GGA-PBEsol gives rock-salt CaO with 4 Mg for Ca in 16 formula units (one quasi-random cell, stress-free, space group Cm, pseudocubic axes a ≤ b ≤ c) (remark: not checked against measurements; includes local shifts around the defects) a mean polar off-centring of calcium along the a axis of 0.000 angstrom, an average b-axis polar displacement of calcium atoms of 0.000 angstrom, a c component of the average Ca polar displacement of 0.010 angstrom and an ionic polarization calculated from formal charges of 2.2 μC/cm2.

r2SCAN+rVV10 predicts that CaO:Zn (rock salt, 4 Zn_Ca in 16 f.u.) (single SQS, zero stress, space group P1, pseudocubic axes with a ≤ b ≤ c) (remark: not checked against measurements; functionals give different space groups; includes local shifts around the defects) has a mean polar off-centring of calcium along the a axis of 0.002 angstrom, an average b-axis polar displacement of calcium atoms of 0.006 angstrom, a c component of the average Ca polar displacement of 0.026 angstrom and an ionic polarization calculated from formal charges of 6.7 μC/cm2.